First-principles data

Formula; Symmetry; System; Method; Remark; Effective Ea of diffusion by the W vacancy mechanism at 300 °C, basal plane, sum of formation and migration energies [eV]; Effective activation energy of diffusion perpendicular to the c axis at 300 °C, Si interstitial mechanism, formation and migration included [eV]
W5Si3; I4/mcm; 0.2 at.% excess W; RPBE + dilute-defect thermodynamics; the same calculation in r2SCAN missed its lab check on diffusion in compounds; 4.72; 6.50